{"compound": "AuI3Rb", "space_group": "C2/m, No. 12", "method": "DFT-PBEsol", "conduction-band effective mass [m0]": 0.17}
{"compound": "Al4AsSb3", "space_group": "P-43m, No. 215", "method": "revPBE", "conduction-band effective mass [m0]": 0.17}
{"compound": "LaLu2YO6", "space_group": "Pm", "method": "DFT-PBEsol", "conduction-band effective mass [m0]": 0.60}
{"compound": "YScAl2N4", "space_group": "Pmmm", "method": "DFT-PBEsol", "conduction-band effective mass [m0]": 0.20}
{"compound": "Al2MgSe4", "space_group": "Fd-3m, No. 227", "method": "DFT-PBEsol", "conduction-band effective mass [m0]": 0.36}
{"compound": "LiNaNbO6Ta", "space_group": "R3, No. 146", "method": "DFT (LDA)", "remark": "doubtful", "conduction-band effective mass [m0]": 1.17}
{"compound": "BaN2O12Si6Sr2", "space_group": "P-3, No. 147", "method": "WC", "conduction-band effective mass [m0]": 0.46}
{"compound": "Al4P3As", "space_group": "R3m", "method": "DFT-PBEsol", "conduction-band effective mass [m0]": 0.32}
{"compound": "MoO4W", "space_group": "Cm, No. 8", "system": "ultrathin sheet, 2 layers", "method": "DFT-PBE", "conduction-band effective mass [m0]": 0.42}
{"compound": "CdMg3Te4", "space_group": "Pm, No. 6", "method": "DFT (LDA)", "conduction-band effective mass [m0]": 0.13}
{"compound": "MgO4Sn3", "space_group": "Pmm2, No. 25", "method": "r²SCAN+rVV10", "conduction-band effective mass [m0]": 0.40}
{"compound": "Cd4HgTe5", "space_group": "I-4", "method": "DFT-PBEsol", "conduction-band effective mass [m0]": 0.03}